Calculated properties

| Formula | Symmetry | Case | Functional | Remark | Conduction band minimum below the vacuum level [eV] |
|---|---|---|---|---|---|
| B2PbSe4(100) | I422, no. 97 | 7.4 Å thick | r²SCAN+rVV10 | - | 3.9 |
| TlAuI6 | C2/m | (100) surface, 21.6 Å film | PBEsol | - | 5.3 |
| BrTe2ThTl(001) | P2_1/m, no. 11 | 9.1 Å thick | r²SCAN+SOC | - | 3.9 |
| Cl2Cs2F4Ti(010) | C2/m, no. 12 | 10.3 Å thick | HISS+SOC | - | 3.2 |
| LiRhSe2(10-10) | P-3m1, no. 164 | 13.0 Å thick | MS2 | - | 5.0 |
| Mo5S7SeTe2 | - | I replacing Te (site 2 of 2) in a sheet, with 16.7% iodine | r²SCAN | doubtful | 4.3 |
| InScSr(100) | P4/nmm, no. 129 | 12.3 Å thick | HSE06 | - | 3.1 |
| CsMgTlTe2 | C2/m | (010) surface, 9.4 Å film | r²SCAN | - | 2.3 |
| ordered Rb0.8K0.2H(11-20) | R-3m, no. 166 | 6.2 Å thick | HSE06 | - | 0.8 |
| Ba2AuP | R3m | (11-20) surface, 6.8 Å film | PBEsol | - | 2.4 |
| Mg2O3Sr(010) | Immm, no. 71 | 4.1 Å thick | HSE06 | - | 1.5 |
| HfS9SeSn4 | Cm, no. 8 | atomically thin sheet, 1 monolayer | r²SCAN+D3(BJ) | - | 5.6 |
| InLaOSe2(100) | P4/nmm, no. 129 | 6.1 Å thick | HLE17 | - | 4.4 |
| BiGaO4(010) | Cmmm, no. 65 | 10.1 Å thick | v2-sregTM | - | 7.4 |
| RhPoBr | - | neutral Rh vacancy in a sheet, 36-atom cell | HSE06 | - | 4.5 |
| Al3AsGaN3(11-20) | P3m1, no. 156 | 6.5 Å thick | r²SCAN | - | 3.6 |
| Cd2MgO4Zn(010) | C2/m, no. 12 | 4.7 Å thick | HISS | - | 4.1 |
| S2SnZn | - | Cu replacing Zn in a sheet, site fraction 1/8 | GAM | doubtful | 5.6 |
| ordered Cd0.75Hg0.25Te(11-20) | P3m1, no. 156 | 6.9 Å thick | HISS | - | 3.5 |
| AgBSe2 | P-1 | sheet, 1 layer | rVV10 | - | 4.2 |
| Ba2I2MgS2(100) | I4/mmm, no. 139 | 9.9 Å thick | PBEsol | - | 2.5 |
| CrF6Ge2 | P-1, no. 2 | atomically thin sheet, thickness of 2 layers | HSE06 | - | 1.7 |
| GaS(100) | Pnnm, no. 58 | 10.4 Å thick | AM05 | - | 3.9 |
| NaLaSe2 | R-3m | (10-10) surface, 12.5 Å film | sX-LDA | - | 3.0 |
| O4PtSn(100) | Cmmm, no. 65 | 6.5 Å thick | r²SCAN | - | 6.2 |
| Cs3K2AuAs2 | R-3m | (11-20) surface, 14.9 Å film | HISS | - | 1.6 |
| BaSrBiAt | R3m | (11-20) surface, 7.5 Å film | rMS-RPBEl | - | 2.4 |
| CdCs2K2P2(11-20) | R-3m, no. 166 | 14.4 Å thick | r²SCAN | - | 1.9 |
| FrH5Rb4(100) | Immm, no. 71 | 4.2 Å thick | HISS | - | 0.8 |
| Be2N2Sr(101) | I4/mcm, no. 140 | 8.9 Å thick | HSE06 | - | 1.7 |
| CoH6Rb3(110) | Fm-3m, no. 225 | 6.0 Å thick | r²SCAN+rVV10 | - | 1.0 |
| AlGa2InO6(110) | C2/c, no. 15 | 13.0 Å thick | HSE06 | - | 4.0 |